Nb36CrSi23 (Pmm2) | DFT (r2SCAN) | bulk modulus: 199 GPa